{"compound": "Zr2VN3", "space_group": "P-3m1", "method": "PBEsol", "remark": "doubtful", "wavenumber of the lowest-lying optical phonon at the Brillouin zone centre (negative if imaginary) [cm-1]": 151.4}
{"compound": "GaAlP2", "space_group": "P3m1", "method": "PBEsol", "remark": "without LO-TO splitting", "highest Γ-point phonon frequency [cm-1]": 436}